Simulation summary

Calculations on a shorted capacitor of polar (Pca21) Hf0.5Zr0.5O2 (001) on Ti-ended TiN(111) and under Nb-ended NbN(111) (8 cation planes thick, ordered alloy, rock-salt TiN and rock-salt NbN strained to fit the film, abrupt single-domain model, polarization counted from cubic fluorite, at the top electrode) with r²SCAN+rVV10 (remark: this method missed its lab check; an electrode reconstructed; includes any change in the interface's bonding) yield an effective screening length λ$_{eff}$ of 0.064 angstrom. With r²SCAN+rVV10, we obtain for a short-circuited TiN(111)/HfO$_2$(001)/TiN(111) capacitor with a polar Pca2_1 film and Ti-terminated electrodes (8 cation planes thick, rock-salt TiN strained to fit the film, abrupt single-domain model, polarization counted from cubic fluorite, with 1/2 O removed for each outermost cation at its top interface, at the bottom electrode) (remark: this method missed its lab check; includes any change in the interface's bonding) an effective screening length λ$_{eff}$ of -0.022 angstrom.